Calculated properties

[r²SCAN on r²SCAN+rVV10 geometries] bare Ge(100), with buckled dimers (p(2×2)), C atom (in C4H10AlO; bonded to 3 H and Al) of the adsorbed product of the step AlMe2(OiPr) → AlMe(OiPr)* + Me*, coverage 0.78 per nm² (remark: the product may have lower forms): Bader charge of C (ground state) = -0.81 e, Bader charge of C (with the core hole, counting its charge) = -1.42 e, adsorbate's gain of Bader electrons with the core hole (which overstates the charge transfer) = 0.29
[r2SCAN meta-GGA] amorphous Ga-Zn oxide (Ga:Zn = 2:1), O atom (bonded to 3 Ga; 2.53 Å from the defect) at an O vacancy (charge +2; the missing O was bonded to 2 Ga and 1 Zn; nearest metals Zn at 1.9 Å, Ga at 1.9 Å, Ga at 3.0 Å, Zn at 3.3 Å and Ga at 3.5 Å) (remark: such values missed their lab check; a learned potential made the glass): quadrupole coupling C_Q of ¹⁷O = 6.42 MHz, field-gradient asymmetry η = 0.33